{"compound": "CaAgP (calcium silver phosphide)", "space_group": "P-62m, No. 189", "method": "r2SCAN", "mean force-constant self-term for Ca [N/m]": 88, "mean force-constant self-term for Ag [N/m]": 50, "mean force-constant self-term for P [N/m]": 99}
{"compound": "Re3As7 (rhenium arsenide)", "space_group": "Im-3m, No. 229", "method": "r2SCAN", "mean force-constant self-term for Re [N/m]": 252, "mean force-constant self-term for As [N/m]": 177}
{"compound": "Sr-Cu-Bi compound SrCuBi", "space_group": "P63/mmc, No. 194", "method": "r2SCAN+rVV10", "mean force-constant self-term for Sr [N/m]": 56, "mean force-constant self-term for Cu [N/m]": 61, "mean force-constant self-term for Bi [N/m]": 106}
{"compound": "RbAgZrSeS2", "space_group": "P21/m, No. 11", "method": "r2SCAN+rVV10", "mean force-constant self-term for Rb [N/m]": 32, "mean force-constant self-term for Ag [N/m]": 74, "mean force-constant self-term for Zr [N/m]": 155, "mean force-constant self-term for Se [N/m]": 100, "mean force-constant self-term for S [N/m]": 116}
{"compound": "CdBeSe2 (cadmium beryllium selenide)", "space_group": "Pmc21, No. 26", "method": "r2SCAN", "mean force-constant self-term for Cd [N/m]": 96, "mean force-constant self-term for Be [N/m]": 99, "mean force-constant self-term for Se [N/m]": 134}
{"compound": "Rb2ZnH4 (rubidium zinc hydride)", "space_group": "Pnma, No. 62", "method": "r2SCAN", "mean force-constant self-term for Rb [N/m]": 28, "mean force-constant self-term for Zn [N/m]": 171, "mean force-constant self-term for H [N/m]": 58}
{"compound": "samarium sesquioxide", "space_group": "Ia-3, No. 206", "method": "r2SCAN", "mean force-constant self-term for Sm [N/m]": 235, "mean force-constant self-term for O [N/m]": 151}
{"compound": "MnSO4", "space_group": "Cmcm", "method": "r2SCAN+U", "mean force-constant self-term for Mn [N/m]": 126, "mean force-constant self-term for S [N/m]": 1236, "mean force-constant self-term for O [N/m]": 362}